First-principles data

Q: What does r²SCAN+rVV10 give for monoclinic Pr2Cd3Sb4 (P21/m, monoclinic) (remark: 4f moments left out)?
A: The net magnetic moment μ is 0.0 μB/atom.

Task: estimate the r²SCAN+rVV10 result for tetragonal Mn5AgAs2 (P4/nmm, tetragonal).
Answer: net magnetic moment μ 0.4 μB/atom

Q: What does r²SCAN+U give for Mn6Fe17O32 (C2/m)?
A: The net magnetic moment μ is 1.0 μB/atom.

Task: estimate the DFT (r2SCAN) result for Mn6Cu3Ga (P4mm).
Answer: net magnetic moment μ 0.0 μB/atom

Task: estimate the r²SCAN+rVV10 result for monoclinic Si3PS (C2/m, monoclinic).
Answer: net magnetic moment μ 0.0 μB/atom

Q: What does r²SCAN+U give for monoclinic MnCrVO6 (Pc, monoclinic)?
A: The net magnetic moment μ is 0.0 μB/atom.

Q: What does DFT (r2SCAN) give for TiNb2O4 (P-1)?
A: The net magnetic moment μ is 0.0 μB/atom.

Q: What does DFT (r2SCAN) give for tetragonal MgScN (P42/mmc, tetragonal)?
A: The net magnetic moment μ is 0.0 μB/atom.

Q: What does r²SCAN+rVV10 give for RaRhCuH6 (P21/c)?
A: The net magnetic moment μ is 0.0 μB/atom.

Q: What does DFT (r2SCAN) give for monoclinic GeRu2O6 (P21/c, monoclinic)?
A: The net magnetic moment μ is 0.0 μB/atom.

Q: What does DFT (r2SCAN) give for trigonal CaMnZnP2 (P3m1, trigonal)?
A: The net magnetic moment μ is 0.0 μB/atom.

Task: estimate the DFT (r2SCAN) result for orthorhombic ScAl3C3 (Pbca, orthorhombic).
Answer: net magnetic moment μ 0.0 μB/atom

Q: What does r²SCAN+rVV10 give for orthorhombic CrZrSe3F (Pnma, orthorhombic) (remark: the magnetic order is undecided)?
A: The net magnetic moment μ is 0.0 μB/atom.

Q: What does SCAN give for cubic Cu3O4 (Fm-3m, cubic)?
A: The net magnetic moment μ is 0.1 μB/atom.

Q: What does r²SCAN+rVV10 give for tetragonal CaY2S4 (I-4m2, tetragonal)?
A: The net magnetic moment μ is 0.0 μB/atom.

Task: estimate the DFT (r2SCAN) result for tetragonal Rb5ZnGeBr3 (P4/mmm, tetragonal).
Answer: net magnetic moment μ 0.0 μB/atom

Q: What does r²SCAN+rVV10 give for monoclinic NiGa2Sb3 (P21/m, monoclinic)?
A: The net magnetic moment μ is 0.0 μB/atom.

Q: What does DFT (r2SCAN) give for monoclinic HgZn2O3 (C2/c, monoclinic)?
A: The net magnetic moment μ is 0.0 μB/atom.

Task: estimate the DFT (r2SCAN) result for tetragonal Ga2WN4 (I-42d, tetragonal).
Answer: net magnetic moment μ 0.0 μB/atom

Q: What does DFT (r2SCAN) give for cubic Cu23BeAl8 (Fm-3m, cubic)?
A: The net magnetic moment μ is 0.0 μB/atom.

Task: estimate the DFT (r2SCAN) result for monoclinic LaW2N3 (P2/m, monoclinic).
Answer: net magnetic moment μ 0.0 μB/atom

Q: What does DFT (r2SCAN) give for tetragonal Co3Pt2Cu3 (P4mm, tetragonal)?
A: The net magnetic moment μ is 0.8 μB/atom.

Measurements on BiMnO3 (perovskite) find a saturation moment per atom of 0.72 μB.
Task: estimate the HSE06+D3 result for monoclinic bismuth manganite (Cc, monoclinic).
Answer: net magnetic moment μ 0.8 μB/atom

Q: What does DFT (r2SCAN) give for tetragonal TiRuO4 (P-421m, tetragonal)?
A: The net magnetic moment μ is 0.0 μB/atom.